With r2SCAN with a full core hole, we obtain for an O atom (neighbours Ga at 1.85 Å (which has 4 O), In at 2.09 Å (6 O), In at 2.20 Å (6 O)) in amorphous InGaZnO4 (cooled at 3 K/ps) (defect-free, quenched sample 4, 1 eV broadening, energy scale calibrated to ZnO's measured peak) (remark: not checked against measurements; a learned potential made the glass) a σ_peak (O K-edge absorption, 1st of 4 peaks) of 1.02 Mb, an oxygen K-edge photoabsorption cross section at peak 2 of 4 of 0.81 Mb, a peak absorption cross section σ_peak at the oxygen K edge (3rd peak out of 4) of 0.60 Mb and an oxygen K-edge X-ray absorption cross section at peak 4 of 4 of 0.43 Mb.